Q: What does r²SCAN+rVV10 give for the reaction Hf(NEtMe)4 → Hf(NEtMe)3* + NEtMe* (Hf(NEtMe)4 = tetrakis(ethylmethylamido)hafnium) on bare W(110) (1.13 nm² cell) (remark: this method missed its lab check on barriers; crowded by its periodic images)?
A: The barrier height measured from the adsorbed state is 0.57 eV and the energy of the transition state with respect to the separated reactants is -3.27 eV.

Q: What does r²SCAN+rVV10 give for a free-standing (100) film of 6 cation layers cut from α-PbO2-type (Pbcn) TiO2 (indexed on a 4.5 × 5.5 × 4.9 Å cell, bare) (remark: not checked against measurements)?
A: The surface energy σ (mean of both faces) is 1.73 J m-2 and the absolute difference in E_vac between the top and bottom surfaces is 0.00 eV.

Task: estimate the rev-vdW-DF2 result for CH2C(C)CH2 adsorbed on Ru(10-11).
Answer: nearest surface Ru distance from adsorbate C 2.02 Å, longest C–C bond in the adsorbed species 1.47 Å and max. C-H bond length (adsorbate) 1.10 Å

Q: What does r²SCAN+rVV10 give for a vanadium dopant on a Ge site in cristobalite-like GeSe₂ in I-42d?
A: The local magnetic moment on the V atom in charge state -3, within its PAW sphere is 1.81 μB.

Q: What does ωB97M-V//ωB97X-D3(BJ) give for gaseous GaMe(SiCl3) (name: methyl(trichlorosilyl)gallium) (remark: not checked against measurements)?
A: The adiabatic EA is 2.36 eV.

Task: estimate the r2SCAN meta-GGA result for Mn at the coincidence-site interface formed by Ru(0001) and WC-structure TaN(0001) with Ta termination (substituting on the most open Ru site, one solute atom per 1.01 nm², matched at 16:13 surface cells, rotated by 13.9°, TaN strained by 2.2% and 2.2%) (remark: not checked against measurements; an idealized interface, with no sites tried inside the TaN).
Answer: segregation energy ΔE_seg from a bulk Ru substitutional site (negative if bound) -0.09 eV

Task: estimate the DD-PBE0 on HSE06 geometries result for Fe at an interstitial site in monoclinic HfO₂ (charge +1, spin 3/2, about Ci symmetry, nucleus: Fe with 4 O at 2.01 to 2.04 Å and 2 Hf at 2.48 Å, part of the defect and with the most spin) (remark: transition-metal guests' couplings missed their lab check; the orbital term is left out, and may be large).
Answer: isotropic component of the ⁵⁷Fe A tensor -19.8 MHz and b(⁵⁷Fe) in A∥ = a + 2b -8.55 MHz

Task: estimate the r²SCAN+rVV10 result for the reaction OH* + CF3COOH → O2CCF3* + H2O (surface group's replacement) on hydroxylated wurtzite ZnO(0001) with 5.6 bridging OH/nm² (1.08 nm² cell) (remark: not checked against measurements; the polar slab has an unscreened field).
Answer: reaction energy for the lowest-energy site found, between separated reactants and separated products -1.37 eV

Q: What does transition-state theory on rev-vdW-DF2//r²SCAN+rVV10 (no better than guessing on published processes) give for the initial uptake of HfCl4 after the inhibitor 1,2,4-triazole (100 Pa; a full layer wherever it stays) on clean W(110) vs. amorphous SiO₂ with 4.1 OH/nm² (precursor at 10 Pa) (remark: this method missed its lab check on sticking probabilities; first steps on ideal surfaces, not a film's selectivity; one patch of a glass that a learned potential made; the limits are for a further step that takes 1 s or no time; the slab has a lower form; this approach missed its lab check on selectivity; uptake on W(110) may be too high)?
A: The lower bound on log10(r_uptake on W(110) / r_uptake on SiO₂) at 350 °C is -2.1 and the upper estimate of log10 of the uptake rate on W(110) relative to SiO₂ at 350 °C is 1.0.

Task: estimate the r²SCAN with HSE06 band edges result for a W dopant on a Zr site in ordered PbZr₀.₅Ti₀.₅O₃ in R3m (remark: a charge may not be stable; such peaks were too low in GaN).
Answer: emission peak energy for radiative hole capture in charge state +1 2.08 eV

Q: What does B3LYP-D4/C-PCM give for the first transition state in the aqueous cleavage of the Si-N bond of Si(NHSiH3)3-NH2 (a cluster model of silicon nitride) by NH2OH (by its O) (3 further explicit waters, etchant at 1 mol/L, associative path; at this point: Si-O forms)?
A: The internuclear distance of the scissile Si–N bond to the leaving group is 1.832 Å, the magnitude of the imaginary wavenumber is 87 1/cm, the silicon–oxygen separation along the forming bond is 2.586 Å and the bond angle between the attacking and departing groups is 73 degrees.

Q: What does HSE06 on r²SCAN geometries give for a Zn atom (bonded to 5 O at 1.90 to 2.43 Å) in amorphous-phase InGaZnO₄ (defect-free, quenched sample 3) (remark: such values missed their lab check; a learned potential made the glass; the sign means little, as η is near 1)?
A: The C_Q(⁶⁷Zn) is 40.7 MHz.

Task: estimate the HSE06 hybrid DFT result for a Cu dopant on an Al site in MgAl₂O₄ spinel in Fd-3m (remark: this method missed its lab check on levels).
Answer: zero-phonon transition energy for electron capture by the q = 0 defect 4.28 eV, reorganisation energy λ for electron capture by a centre of charge 0 1.28 eV, ⟨ħω⟩ (e⁻ capture, initial q = 0) 78 meV, lower bound to the Huang-Rhys S factor for electron capture at a centre in charge state 0 16.5, classical barrier for nonradiative electron capture in the 0 charge state 1.75 eV and emission peak energy for radiative electron capture in charge state 0 3.00 eV

Task: estimate the ωB97M-V//ωB97X-D3(BJ) result for the gas-phase dissociative electron attachment e⁻ + WCl5(NH2) → WCl4(NH2) + Cl⁻ (remark: not checked against measurements; far from the other functionals).
Answer: 0 K thermochemical limit for the reaction -1.89 eV

Q: What does PBE0-D3(BJ)//ωB97X-D3(BJ) give for gaseous CoMe(CO)4 (name: tetracarbonyl(methyl)cobalt) (remark: not checked against measurements)?
A: The vertical photodetachment energy of the anion in its rearranged form is 2.45 eV.

Task: estimate the r²SCAN-D4//ωB97X-D3(BJ) (ωB97X-V for some structures) result for the post-abstraction complex for ReF₆ + H → ReF₅ + HF (gas phase) (triplet) (remark: not checked against measurements; strong spin-orbit coupling is left out).
Answer: relative enthalpy ΔH at 298 K (isolated reactants taken as zero) -195.1 kJ mol⁻¹